Relaxed structures from a DFT study of Si on Hf's site near the interface of amorphous HfO2 on amorphous InGaZn4O7

They can include metastable forms and reference structures, such as a clean host or a free molecule. Learned potentials proposed many of the starting structures, and made any amorphous part.

A periodic cell (Ga11Hf39In11O157SiZn44, charge -1, net moment 1 μB), relaxed in r2SCAN:
263
Lattice="11 0 0 0 11 0 0 0 26.5684" pbc="T T T"
O 4.5 8.674 0.132
O 3.073 6.559 0.584
O 0.123 7.236 0.72
In 1.416 2.647 0.88
O 6.877 9.016 0.883
O 9.767 9.569 0.982
Zn 0.172 10.895 1.066
Zn 7.393 7.152 1.181
O 1.943 10.077 1.232
O 6.199 5.614 1.269
Zn 2.906 8.441 1.346
Zn 5.922 1.871 1.436
O 5.222 0.037 1.512
O 1.378 4.612 1.498
In 8.019 10.583 1.632
Zn 4.429 6.019 1.933
O 10.831 1.654 2.038
Zn 3.351 0.141 2.101
Zn 10.224 7.964 2.301
O 7.764 1.51 2.358
Zn 5.584 9.181 2.445
O 2.602 1.906 2.474
O 5.324 3.35 2.504
O 8.875 4.179 2.682
Zn 6.893 4.414 2.69
Ga 9.274 2.418 2.821
O 8.448 7.307 2.829
O 4.271 7.86 2.799
Zn 1.472 5.24 3.273
O 3.463 5.491 3.614
O 7.058 9.982 3.576
Zn 0.979 1.882 3.732
In 3.717 3.264 3.745
O 0.095 6.514 3.736
O 10.308 9.187 3.97
O 3.973 10.602 3.95
In 9.013 5.737 4.161
Zn 5.774 0.26 4.352
O 1.702 3.57 4.449
O 9.944 1.896 4.533
Ga 3.701 7.153 4.495
Zn 8.211 8.742 4.522
O 7.041 4.914 4.612
O 2.213 8.367 4.563
Zn 10.156 10.962 4.742
Ga 0.437 7.952 4.838
O 5.02 2.085 4.997
O 1.274 0.326 5.076
Ga 2.748 10.063 5.149
Zn 6.354 3.384 5.487
O 8.245 7.217 5.702
O 5.058 7.422 5.682
Zn 0.984 4.681 5.949
O 9.989 4.952 5.894
Zn 9.528 3.061 6.139
Zn 6.499 6.157 6.12
O 8.87 10.382 6.087
O 2.269 6.051 6.38
O 5.991 10.864 6.35
Ga 1.174 1.353 6.644
O 0.065 7.934 6.62
Zn 4.649 1.319 6.738
O 7.737 2.418 6.731
Zn 5.349 9.011 6.746
Ga 7.665 0.504 6.918
O 0.418 2.978 6.938
O 5.329 4.512 6.887
O 3.324 9.562 6.856
O 2.838 1.159 7.412
In 9.438 6.565 7.351
Zn 10.153 9.557 7.372
Zn 3.662 5.255 7.474
Zn 1.898 7.546 7.649
O 0.117 0.256 7.695
O 7.615 5.508 7.978
O 6.331 8.33 8.332
In 6.568 3.63 8.42
Ga 2.652 10.439 8.443
O 5.215 1.998 8.491
O 7.7 0.246 8.73
Zn 0.627 3.873 8.727
O 10.701 5.58 8.747
O 9.395 8.376 8.766
O 2.584 4.107 8.912
O 3.481 6.855 8.87
O 1.485 9.042 8.86
Zn 3.305 2.323 9.205
Ga 0.224 0.898 9.43
Zn 4.61 8.33 9.416
Zn 5.734 0.506 9.579
In 6.707 6.428 9.607
O 4.185 10.225 9.582
O 2.022 0.731 9.832
O 10.624 2.565 9.775
In 7.691 9.313 9.789
O 5.334 4.854 10.062
In 10.953 8.913 10.319
Zn 8.241 1.324 10.405
O 7.343 3.083 10.415
O 10.105 10.847 10.386
In 3.282 5.463 10.462
Ga 10.26 5.897 10.477
O 6.017 7.969 10.84
O 8.409 6.106 10.889
O 4.046 2.056 11.052
O 0.502 7.084 11.13
O 6.87 10.952 11.069
Zn 5.546 3.307 11.371
O 8.91 8.843 11.503
In 3.316 10.922 11.504
Zn 8.384 4.244 11.614
Zn 10.702 2.583 11.726
O 10.384 4.51 11.71
O 1.583 9.717 11.931
O 2.239 4.552 12.08
O 3.694 6.815 12.131
Zn 2.053 7.875 12.22
Zn 9.402 10.596 12.236
O 9.035 1.551 12.287
Zn 2.662 2.62 12.338
Ga 5.15 7.886 12.533
Zn 8.299 7.364 12.558
O 4.684 9.668 12.605
O 0.959 1.728 12.876
Zn 6.354 10.731 12.908
Zn 0.543 5.371 13.066
O 5.094 3.953 13.197
O 3.633 0.833 13.448
O 6.529 6.996 13.408
O 8.147 4.072 13.539
Zn 3.414 5.03 13.649
Zn 1.068 10.741 13.653
O 6.501 1.567 13.769
Ga 8.227 2.246 13.848
O 1.385 7.015 13.828
Zn 6.463 5.056 13.909
O 9.516 6.63 13.918
O 10.195 9.893 13.859
Zn 10.767 8.057 14.319
O 7.127 9.561 14.257
O 2.843 3.103 14.352
Hf 4.722 2.145 14.612
O 10.849 4.194 14.597
Zn 4.048 10.165 14.594
O 4.472 8.099 14.756
Hf 0.995 2.543 14.886
O 2.183 9.57 14.893
O 9.329 1.486 15.137
Hf 8.708 10.297 15.306
Hf 9.261 5.212 15.364
O 0.978 0.689 15.509
O 3.051 5.613 15.499
Hf 2.573 7.572 15.502
Hf 6.43 7.778 15.515
O 7.224 5.829 15.576
O 4.72 0.625 15.989
O 4.967 3.598 16.06
O 8.395 8.32 16.072
O 8.173 3.693 16.186
O 0.604 7.913 16.202
O 7.518 0.418 16.499
O 10.197 9.963 16.605
O 1.625 3.158 16.683
Hf 1.266 10.132 16.809
O 5.426 6.611 17.028
O 5.854 9.129 16.988
Hf 3.282 4.325 17.101
Hf 8.708 2.002 17.195
O 9.826 6.011 17.175
O 2.899 8.661 17.243
Hf 6.534 4.647 17.321
Hf 9.922 8.045 17.384
Hf 5.833 0.091 17.644
O 10.196 3.391 18.034
O 1.84 0.517 18.07
O 7.171 2.751 18.245
O 2.965 6.069 18.244
Hf 4.566 7.995 18.218
O 10.087 0.922 18.29
Hf 0.88 2.18 18.495
O 4.873 4.266 18.481
O 7.629 5.592 18.668
O 0.239 9.161 18.713
O 2.487 3.373 18.901
O 8.651 8.683 18.892
O 7.454 0.239 19.007
O 4.744 9.923 18.984
O 5.065 1.491 19.219
Hf 9.442 4.903 19.183
Hf 9.323 10.588 19.613
Si 2.438 6.19 19.78
O 0.9 6.689 19.831
O 5.801 7.509 19.846
Hf 4.132 3.206 20.031
O 3.141 7.662 20.249
Hf 7.135 1.964 20.278
O 8.515 3.541 20.347
Hf 7.747 7.763 20.418
Hf 1.088 8.743 20.433
O 0.578 1.957 20.533
O 2.426 10.252 20.644
Hf 4.371 10.992 20.598
O 9.185 6.467 20.666
O 10.738 4.473 20.802
O 3.126 5.078 20.79
O 8.92 1.097 20.866
O 5.856 3.41 21.092
O 10.88 10.334 21.066
O 3.322 1.653 21.219
O 8.365 9.503 21.37
O 6.179 0.531 21.452
Hf 9.915 2.708 21.646
Hf 4.778 7.522 21.673
Hf 1.573 0.717 21.851
O 4.764 9.546 21.991
Hf 10.403 5.815 22.225
O 10.912 8.033 22.159
O 6.723 7.912 22.283
O 5.184 5.689 22.365
O 1.389 6.056 22.511
O 7.833 2.597 22.696
Hf 6.641 10.111 22.805
Hf 6.531 4.176 22.916
O 10.861 1.216 22.974
Hf 3.089 4.93 23.007
Hf 9.998 9.942 22.97
O 1.868 3.439 23.063
O 8.058 5.658 23.126
O 1.511 9.824 23.081
O 10.26 4.021 23.266
O 3.494 7.454 23.267
Hf 1.46 7.788 23.608
O 8.362 10.986 23.573
O 4.677 3.535 23.653
O 2.349 1.074 23.822
O 8.892 8.43 23.986
O 5.826 0.579 24.224
Hf 7.314 7.17 24.253
Hf 0.668 2.566 24.481
O 6.068 8.895 24.543
Hf 7.794 1.61 24.683
O 2.63 5.74 24.845
O 0.06 6.809 24.761
Hf 4.073 2.007 24.855
O 10.862 9.716 24.889
O 7.332 3.748 24.953
Zn 9.262 4.149 25.018
O 9.607 2.144 25.116
O 5.69 6.145 25.099
Hf 1.901 10.531 25.127
O 2.276 8.51 25.331
Hf 4.037 7.283 25.381
O 2.499 2.949 25.69
O 3.758 0.115 25.75
O 0.123 4.147 25.797
Hf 9.941 8.179 25.847
O 8.345 6.921 26.017
O 0.843 0.998 26.079
Hf 5.636 10.272 26.065
Zn 6.007 4.471 26.227
O 7.373 0.445 26.333
O 5.305 2.624 26.295
Hf 1.217 5.77 26.402

A periodic cell (Ga11Hf39In11O157SiZn44), relaxed in r2SCAN:
263
Lattice="11 0 0 0 11 0 0 0 26.5684" pbc="T T T"
O 4.351 8.588 0.162
O 2.94 6.45 0.644
O 10.923 7.054 0.558
O 9.703 9.441 0.846
In 1.393 2.491 0.853
O 6.759 8.922 0.891
Zn 0.158 10.724 1.042
Zn 7.334 7.066 1.107
O 6.163 5.515 1.312
Zn 5.901 1.732 1.404
O 1.343 4.457 1.521
Zn 2.83 8.329 1.472
O 5.126 10.931 1.511
O 1.818 9.904 1.602
In 7.985 10.456 1.578
O 10.836 1.515 2.024
Zn 4.415 5.992 1.958
Zn 3.295 0.027 2.175
Zn 10.178 7.903 2.178
O 7.792 1.383 2.326
O 2.601 1.831 2.465
O 5.404 3.197 2.534
Zn 5.521 9.11 2.49
O 8.907 4.085 2.655
Zn 6.927 4.328 2.679
Ga 9.288 2.317 2.776
O 8.432 7.223 2.767
O 4.229 7.77 2.874
Zn 1.494 5.162 3.258
O 3.48 5.386 3.613
O 0.13 6.502 3.647
O 7.043 9.909 3.559
Zn 0.986 1.818 3.717
In 3.744 3.177 3.702
O 10.254 9.161 3.901
O 4.008 10.577 4.019
In 9.068 5.679 4.102
Zn 5.818 0.227 4.355
Zn 8.218 8.656 4.429
O 9.975 1.867 4.513
O 1.742 3.493 4.456
O 7.116 4.868 4.59
Ga 3.626 7.025 4.604
O 2.202 8.35 4.571
Zn 10.154 10.925 4.723
Ga 0.415 7.957 4.759
O 5.058 2.054 5.005
O 1.279 0.283 5.102
Ga 2.753 10.023 5.169
Zn 6.393 3.353 5.453
O 8.308 7.181 5.657
O 5.072 7.377 5.694
Zn 1.079 4.675 5.916
O 10.083 4.959 5.855
Zn 9.594 3.065 6.099
Zn 6.566 6.147 6.059
O 8.923 10.396 6.118
O 2.406 6.103 6.21
O 6.048 10.839 6.357
Ga 1.209 1.353 6.642
O 0.12 7.95 6.572
Zn 4.708 1.286 6.738
O 7.803 2.428 6.712
Zn 5.409 8.983 6.709
O 5.423 4.533 6.837
Ga 7.714 0.51 6.944
O 0.48 2.996 6.932
O 3.317 9.482 6.882
In 9.514 6.581 7.321
O 2.887 1.125 7.387
Zn 3.767 5.313 7.377
Zn 10.229 9.585 7.385
Zn 2.029 7.697 7.514
O 0.125 0.326 7.727
O 7.705 5.53 7.967
O 6.407 8.349 8.311
O 5.297 2.042 8.432
In 6.65 3.67 8.383
Ga 2.694 10.468 8.465
Zn 0.701 3.908 8.71
O 10.745 5.594 8.747
O 3.544 6.922 8.748
O 7.746 0.306 8.754
O 2.673 4.145 8.76
O 9.432 8.405 8.761
O 1.483 9.104 8.837
Zn 3.373 2.37 9.162
Zn 4.683 8.374 9.379
Ga 0.275 0.968 9.458
In 6.817 6.49 9.583
O 4.229 10.253 9.582
Zn 5.721 0.651 9.702
O 2.081 0.8 9.83
In 7.736 9.394 9.79
O 10.772 2.652 9.864
O 5.421 4.921 9.971
In 3.355 5.516 10.306
In 10.975 8.974 10.321
Zn 8.317 1.382 10.43
O 7.444 3.154 10.382
O 10.131 10.916 10.386
Ga 10.334 5.941 10.482
O 6.096 8.044 10.813
O 4.23 2.006 10.933
O 8.477 6.151 10.898
O 6.932 0.023 11.096
O 0.558 7.155 11.107
Zn 5.638 3.365 11.302
O 8.956 8.902 11.513
In 3.348 10.973 11.508
Zn 8.454 4.299 11.657
Zn 10.871 2.703 11.823
O 10.472 4.617 11.787
O 2.461 4.47 11.876
O 1.597 9.839 11.948
O 3.731 6.949 11.971
Zn 2.079 7.99 12.222
Zn 9.441 10.668 12.243
O 9.159 1.66 12.292
Zn 2.861 2.647 12.391
Ga 5.198 7.989 12.486
Zn 8.32 7.419 12.58
O 4.702 9.763 12.637
Zn 6.392 10.813 12.934
O 1.095 1.952 13.083
O 5.165 3.987 13.082
Zn 0.348 5.639 13.215
Zn 3.562 5.254 13.274
O 3.73 1.071 13.389
O 6.511 7.057 13.407
O 8.201 4.154 13.579
O 6.616 1.632 13.77
O 1.405 7.173 13.823
Zn 1.09 10.954 13.756
Ga 8.334 2.33 13.854
O 9.611 6.733 13.914
O 10.234 10.085 13.893
Zn 6.461 5.059 14.03
O 7.202 9.645 14.245
Zn 10.821 8.261 14.33
Hf 4.876 2.269 14.634
O 3.034 3.279 14.719
O 10.951 4.35 14.747
Zn 4.034 10.275 14.676
O 4.502 8.302 14.87
O 2.149 9.761 14.942
O 3.325 5.843 15.016
Hf 1.174 2.776 15.108
O 9.337 1.614 15.222
Hf 8.74 10.44 15.353
Hf 9.309 5.35 15.458
Hf 6.494 7.897 15.492
O 7.325 5.959 15.566
Hf 2.584 7.686 15.592
O 1.034 0.937 15.667
O 5.312 3.878 15.893
O 4.748 0.755 15.979
O 8.455 8.444 16.059
O 0.604 8.002 16.174
O 8.246 3.857 16.311
O 7.507 0.55 16.515
Hf 3.447 4.685 16.662
O 10.219 10.133 16.661
O 1.818 3.471 16.997
O 5.606 6.675 17.039
O 5.896 9.209 16.983
Hf 1.316 10.376 16.96
O 2.925 9.08 17.244
Hf 8.697 2.119 17.26
O 9.806 6.13 17.251
Hf 6.6 4.798 17.381
O 3.04 6.564 17.367
Hf 9.982 8.154 17.372
Hf 5.817 0.156 17.651
O 10.189 3.576 18.149
Hf 4.503 8.035 18.081
O 1.82 0.844 18.217
O 7.118 2.873 18.279
O 4.66 4.346 18.345
O 10.101 1.112 18.385
Hf 0.825 2.481 18.7
O 0.299 9.228 18.673
O 7.652 5.804 18.827
O 8.694 8.699 18.904
O 7.442 0.317 18.979
O 4.766 9.945 18.974
O 5.019 1.557 19.199
Hf 9.509 5.089 19.354
Hf 9.298 10.636 19.601
O 2.031 4.222 19.664
O 0.609 6.512 19.749
O 5.566 7.443 19.781
Hf 4.053 3.35 20.012
Hf 7.062 1.983 20.267
Hf 7.589 7.704 20.261
O 8.448 3.564 20.376
O 2.779 7.348 20.445
Hf 1.037 8.612 20.387
Si 1.934 5.747 20.494
Hf 4.26 10.996 20.532
O 0.451 2.011 20.636
O 2.344 10.196 20.564
O 8.834 1.075 20.895
O 8.967 6.503 20.93
O 3.147 1.709 21.022
O 5.736 3.431 21.087
O 10.545 4.527 21.052
O 10.822 10.268 21.055
O 3.563 5.166 21.209
O 8.255 9.507 21.287
O 6.042 0.529 21.442
Hf 4.64 7.309 21.627
Hf 9.782 2.703 21.725
Hf 1.469 0.654 21.785
O 4.641 9.411 21.839
O 6.642 7.931 22.145
O 10.905 7.925 22.118
O 1.42 5.876 22.186
Hf 10.091 5.845 22.522
O 7.778 2.494 22.71
O 5.638 5.838 22.684
Hf 6.479 10.011 22.695
Hf 9.796 9.811 22.847
O 10.78 1.071 22.998
Hf 6.495 4.042 22.968
O 1.627 9.634 22.995
O 1.723 3.316 23.063
Hf 3.002 4.685 23.183
O 8.163 5.457 23.315
O 3.493 7.261 23.33
O 10.212 3.858 23.418
Hf 1.467 7.652 23.503
O 4.605 3.427 23.646
O 8.197 10.821 23.586
O 2.323 0.961 23.713
O 8.778 8.192 23.788
Hf 7.039 7.028 24.082
O 5.673 0.517 24.235
Hf 0.516 2.425 24.496
O 10.919 6.615 24.506
O 5.946 8.813 24.497
Hf 7.695 1.448 24.689
O 10.744 9.572 24.707
Hf 4.008 1.832 24.856
O 2.408 5.67 24.852
Hf 1.794 10.393 24.945
O 7.186 3.581 24.992
Zn 9.124 4.001 25.093
O 9.488 1.973 25.175
O 5.531 6.063 25.263
O 2.101 8.385 25.3
Hf 3.882 7.168 25.46
O 2.384 2.84 25.621
Hf 9.805 8.021 25.645
O 3.604 10.968 25.742
O 10.985 3.977 25.903
O 8.149 6.903 25.892
O 0.794 0.809 26.039
Hf 5.51 10.139 26.063
O 7.221 0.352 26.348
O 5.125 2.535 26.339
Zn 5.879 4.359 26.28
Hf 1.085 5.592 26.445

A periodic cell (Ga11Hf39In11O157SiZn44), relaxed in r2SCAN:
263
Lattice="11 0 0 0 11 0 0 0 26.5684" pbc="T T T"
O 4.533 8.726 0.166
O 3.089 6.59 0.587
O 0.161 7.271 0.767
In 1.472 2.667 0.899
O 6.922 9.039 0.881
O 9.792 9.601 1.048
Zn 0.173 10.941 1.088
Zn 7.43 7.168 1.194
O 1.953 10.135 1.224
O 6.226 5.635 1.307
Zn 2.884 8.472 1.3
O 5.27 0.069 1.545
Zn 5.957 1.909 1.471
O 1.324 4.627 1.475
In 8.034 10.614 1.65
Zn 4.442 6.056 1.919
Zn 3.387 0.161 2.094
O 10.859 1.689 2.072
Zn 10.239 7.979 2.329
O 7.788 1.529 2.401
Zn 5.604 9.188 2.41
O 2.638 1.929 2.493
O 5.366 3.361 2.583
O 8.896 4.196 2.727
Zn 6.92 4.446 2.716
Ga 9.298 2.438 2.848
O 4.277 7.892 2.792
O 8.461 7.323 2.865
Zn 1.476 5.252 3.248
O 3.46 5.518 3.613
O 7.064 9.985 3.587
Zn 1.004 1.889 3.746
In 3.727 3.292 3.767
O 0.105 6.503 3.783
O 10.323 9.186 4.014
O 3.965 10.614 3.954
In 9.021 5.751 4.192
Zn 5.767 0.251 4.35
O 1.71 3.586 4.456
Ga 3.729 7.191 4.464
Zn 8.21 8.738 4.524
O 9.951 1.896 4.563
O 2.222 8.367 4.6
O 7.053 4.915 4.653
Zn 10.156 10.965 4.756
Ga 0.448 7.944 4.874
O 5.002 2.081 5.025
O 1.28 0.338 5.089
Ga 2.748 10.075 5.155
Zn 6.337 3.381 5.482
O 8.235 7.227 5.73
O 5.046 7.422 5.699
O 9.967 4.945 5.926
Zn 0.955 4.669 5.951
Zn 6.489 6.16 6.134
O 8.87 10.401 6.107
Zn 9.509 3.056 6.155
O 5.99 10.861 6.353
O 2.215 6.019 6.451
O 0.045 7.927 6.648
Zn 4.63 1.29 6.749
Ga 1.163 1.35 6.661
O 7.72 2.42 6.75
Zn 5.342 9.014 6.76
Ga 7.652 0.506 6.935
O 5.312 4.508 6.895
O 3.344 9.613 6.86
O 0.399 2.967 6.95
O 2.822 1.18 7.438
In 9.42 6.56 7.371
Zn 10.131 9.55 7.385
Zn 3.648 5.246 7.484
O 0.132 0.229 7.71
Zn 1.841 7.487 7.711
O 7.593 5.5 7.998
O 6.316 8.322 8.344
In 6.541 3.626 8.426
Ga 2.634 10.428 8.449
O 5.21 1.985 8.493
O 7.689 0.236 8.742
Zn 0.618 3.867 8.737
O 10.692 5.576 8.755
O 9.375 8.366 8.777
O 2.574 4.092 8.93
O 3.482 6.837 8.888
O 1.484 9.017 8.876
Zn 3.292 2.308 9.213
Ga 0.213 0.884 9.443
Zn 4.593 8.32 9.437
Zn 5.709 0.506 9.601
In 6.691 6.421 9.624
O 4.17 10.213 9.585
O 2.008 0.706 9.845
O 10.617 2.552 9.774
In 7.674 9.305 9.802
O 5.33 4.835 10.063
In 10.944 8.904 10.336
Zn 8.222 1.303 10.418
O 7.328 3.066 10.402
O 10.089 10.831 10.39
In 3.278 5.443 10.474
Ga 10.245 5.888 10.486
O 8.395 6.093 10.888
O 6.007 7.955 10.85
O 4.043 2.028 11.047
O 0.488 7.072 11.129
O 6.846 10.934 11.072
Zn 5.537 3.282 11.377
O 8.895 8.832 11.505
In 3.294 10.893 11.508
Zn 8.371 4.227 11.604
Zn 10.68 2.566 11.732
O 10.37 4.492 11.701
O 1.561 9.686 11.93
O 2.229 4.521 12.072
O 3.677 6.806 12.108
Zn 2.034 7.85 12.24
Zn 9.399 10.582 12.249
O 9.011 1.532 12.285
Zn 2.643 2.584 12.336
Zn 8.284 7.358 12.57
Ga 5.128 7.865 12.555
O 4.669 9.649 12.598
O 0.938 1.69 12.859
Zn 6.336 10.707 12.914
Zn 0.528 5.338 13.072
O 5.067 3.926 13.188
O 3.6 0.798 13.44
O 6.516 6.965 13.4
O 8.116 4.046 13.513
Zn 3.381 4.981 13.658
Zn 1.057 10.697 13.66
O 6.475 1.544 13.757
O 1.379 6.969 13.835
Ga 8.202 2.224 13.861
Zn 6.435 5.031 13.899
O 9.499 6.594 13.912
O 10.186 9.845 13.856
O 7.123 9.523 14.238
O 2.809 3.06 14.344
Zn 10.762 8.009 14.336
Hf 4.693 2.11 14.608
O 10.813 4.145 14.566
Zn 4.027 10.133 14.595
O 4.462 8.066 14.727
Hf 0.957 2.493 14.877
O 2.174 9.516 14.894
O 9.323 1.439 15.119
Hf 9.228 5.16 15.34
Hf 8.698 10.254 15.3
O 0.969 0.639 15.5
O 3.036 5.569 15.49
Hf 2.573 7.524 15.527
Hf 6.409 7.749 15.517
O 7.194 5.8 15.568
O 4.698 0.589 15.98
O 4.933 3.552 16.053
O 8.119 3.628 16.126
O 8.374 8.286 16.074
O 0.598 7.869 16.209
O 7.49 0.382 16.47
O 10.186 9.918 16.605
O 1.579 3.13 16.664
Hf 1.258 10.08 16.807
O 5.374 6.606 17.013
O 5.853 9.114 16.989
Hf 3.241 4.278 17.102
O 9.81 5.972 17.144
Hf 8.682 1.952 17.184
Hf 6.491 4.612 17.289
O 2.911 8.621 17.253
Hf 9.9 8.014 17.385
Hf 5.823 0.082 17.64
O 10.158 3.322 17.928
O 1.825 0.468 18.064
O 7.188 2.775 18.249
O 2.823 5.993 18.234
Hf 4.591 8 18.24
O 10.081 0.875 18.281
Hf 0.865 2.135 18.468
O 4.845 4.278 18.465
O 7.583 5.582 18.607
O 0.279 9.081 18.698
O 2.52 3.254 18.854
O 8.659 8.676 18.91
O 7.467 0.266 18.986
O 4.745 9.928 18.987
Hf 9.377 4.828 19.061
O 5.093 1.488 19.217
Hf 9.311 10.586 19.631
Si 2.465 6.149 19.805
O 5.852 7.527 19.867
Hf 4.136 3.202 20.024
O 0.928 6.657 20.024
O 3.209 7.615 20.213
Hf 7.144 1.983 20.293
O 8.525 3.551 20.354
Hf 1.118 8.788 20.439
O 0.618 1.898 20.506
O 10.873 4.365 20.489
Hf 7.783 7.745 20.452
Hf 4.41 0.011 20.609
O 9.225 6.41 20.567
O 2.47 10.249 20.706
O 3.125 4.994 20.767
O 8.933 1.109 20.866
O 5.865 3.437 21.074
O 10.892 10.33 21.066
O 3.36 1.659 21.244
O 8.372 9.499 21.387
O 6.21 0.556 21.47
Hf 9.981 2.72 21.569
Hf 4.804 7.538 21.703
Hf 10.749 5.818 21.83
Hf 1.611 0.744 21.89
O 4.831 9.565 21.973
O 10.994 8.027 22.137
O 6.748 7.89 22.318
O 5.093 5.684 22.403
O 1.605 6.137 22.498
O 7.825 2.604 22.691
Hf 6.677 10.123 22.818
Hf 6.516 4.157 22.929
O 10.889 1.272 22.957
O 1.841 3.437 23.009
O 10.264 4.202 23.009
Hf 3.142 4.872 23.045
Hf 10.038 9.948 23.007
O 1.462 9.874 23.14
O 7.911 5.628 23.234
O 3.592 7.664 23.344
O 8.402 0.004 23.573
Hf 1.536 7.833 23.63
O 4.677 3.499 23.67
O 2.379 1.097 23.867
O 8.951 8.443 24.003
O 5.853 0.612 24.258
Hf 7.349 7.199 24.306
Hf 0.685 2.609 24.491
O 6.11 8.939 24.567
Hf 7.844 1.646 24.67
Zn 9.244 4.298 24.737
O 2.695 5.799 24.825
O 0.165 6.922 24.82
Hf 4.1 2.012 24.918
O 9.647 2.278 25.017
O 7.306 3.715 24.962
O 10.84 9.829 24.967
O 5.722 6.196 25.174
Hf 1.899 10.574 25.184
Hf 4.088 7.347 25.388
O 2.287 8.571 25.387
O 0.13 4.274 25.632
O 2.507 3.016 25.685
O 3.779 0.146 25.808
Hf 9.993 8.225 25.879
O 0.843 1.076 26.115
O 8.406 6.952 26.055
Hf 5.679 10.315 26.079
Zn 6.04 4.498 26.246
O 7.419 0.499 26.349
O 5.27 2.679 26.378
Hf 1.234 5.812 26.373
